Simulation summary

At the hybrid DFT (HSE06) level, a neutral Cs vacancy in Cs4O5At (I4) (30-atom cell) (remark: doubtful: the average over energy may be far from the value at the Fermi level itself, and can even change the other way) shows a density of states within about 0.4 eV of the Fermi level of 0.264 states/eV per atom.